1. NdTa3O9 in P21/m: HSE06 energy of formation -3.14 eV/atom
2. K2Cu2ZrTe4 in Fmm2: r²SCAN+rVV10 energy of formation -0.77 eV/atom
3. Mg2VO3 in P-3m1, start: r²SCAN: G0W0 from r²SCAN band gap by G0W0 from r2SCAN 2.88 eV, least direct gap within one spin by G0W0 from r2SCAN 3.14 eV, splitting of the conduction edge between the spins by G0W0 from r2SCAN 0.00 eV, splitting of the valence edge between the spins by G0W0 from r2SCAN 0.00 eV
4. Zr2Ga3 in Fdd2: r²SCAN+rVV10 bulk modulus 125 GPa